Cu₂SeS in P4̄m2, #115 / r2SCAN+rVV10 / compression modulus 89 GPa